First-principles data

- wurtzite-type Al0.86Sc0.14N(0001) capacitor with N-terminated VN(111) electrodes at zero bias, 8-cation-layer film, minority cations ordered in zigzag chains, rocksalt VN electrodes strained to the film lattice, monodomain with sharp interfaces, at the contact where P points away from the electrode: r2SCAN+rVV10 (remark: not checked against measurements; an electrode reconstructed) N_contacts/A for Sc(film)–V(electrode) 3.3 per nm², shortest Sc(film)–V(electrode) distance 3.05 Å, average Sc(film)–V(electrode) contact distance 3.45 Å